Computed values

MoTiZr<sub>2</sub>S<sub>8</sub> [No. 164] by r2SCAN+D3(BJ) -> volume 20.5 A^3/atom
AlNi<sub>7</sub> [No. 139] by EAM (force field) (remark: without LO-TO splitting) -> top zone-centre optical mode 338 cm-1